Simulation summary

With hybrid DFT (HSE06), we obtain for monoclinic CaSeF (C2/m) an average distance from the Se site to the atoms in its nearest-neighbour shell of 2.370 Å.
Calculations on monoclinic C6H8N2Se2 (P2_1/c) with r²SCAN+D3(BJ) yield an average distance from the Se site to the atoms in its nearest-neighbour shell of 2.381 Å.
With r²SCAN+D3(BJ), we obtain for HfZrSe6 (Pm) an average distance from the Se site to the atoms in its nearest-neighbour shell of 2.647 Å.
With HSE06+D3, we obtain for monoclinic Nb2Se9 (C2/c) an average distance from the Se site to the atoms in its nearest-neighbour shell of 2.432 Å.
With DFT (PBEsol), we obtain for monoclinic BiSbSe3 (C2/m) an average distance from the Se site to the atoms in its nearest-neighbour shell of 2.959 Å.